DFT results

Q: What does rev-vdW-DF2 give for Ru(CH3)Cl(CO)3(ads) on Ru(0001)?
A: The ruthenium–chlorine bond length in the adsorbate is 2.54 Å.